First-principles data

body-centered cubic molybdenum, +3% uniaxial strain along [001], other dimensions held by PBEsol => resistivity ρ at 300 K 6.1 μΩ·cm; vs experiment: unstrained Mo (bcc, Im-3m): resistivity 5.3 μΩ cm (bulk)
AlInAg2Pt2Ti2 (P-4m2) by LDA => average DOS within approximately ±0.2 eV of the Fermi level 0.498 states/eV per atom
Ni2MoMgC (P4/mmm), on the lattice of MgFeNi2C by PBEsol+SOC => average DOS within approximately ±0.2 eV of the Fermi level 0.908 states/eV per atom, maximum atom-resolved spin moment 0.480 μB, largest orbital moment magnitude on any atom 0.034 μB
Cs4Pt2S2TeSe (Cm) by HSE06 => computed electronic band gap 2.09 eV